DFT results

| Crystal | Space group | System | Functional | Remark | Result |
|---|---|---|---|---|---|
| Al$_5$GaP$_6$ | P31m | -1.6% biaxial strain in the (0001) plane | DFT-PBE | - | theoretical energy band gap 1.65 eV |
| ScGaO3 | C2/m | - | MACE-MPA-0 (machine-learned potential) | without LO-TO splitting | top zone-centre optical mode 670 cm-1 |
| Ga2AlP2Sb | P3m1 | - | DFT-PBE | - | cell volume per atom 23.7 Å³ per atom |
| LuScTi$_2$O$_7$ | C2/c | - | DFT-r2SCAN | - | density ρ 4.701 g/cc; average nearest-neighbour interatomic distance 1.888 Å; unit-cell edge length a 11.21 Å; lattice constant b 9.090 Å; c-axis lattice parameter 6.486 Å; β angle of the conventional unit cell 114.0 degrees |
| Ni$_4$GeSi$_3$ | R3 | +1.5% biaxial strain in the (0001) plane | MACE-MPA-0 (machine-learned potential) | - | cell volume per atom 11.8 Å³ per atom |
| Cd$_2$GaTaBi$_4$ | Pmm2 | - | DFT (LDA) | - | formation enthalpy 0.47 eV/atom |
| NbTaSi$_2$ | Pmm2 | at 2.5 GPa | DFT-PBE | - | cell volume per atom 15.6 Å³ per atom |
| Sn$_2$S$_3$Se | Pm | +2% biaxial strain in the (100) plane | PBE+D3 | doubtful | electron effective mass 0.34 m0 |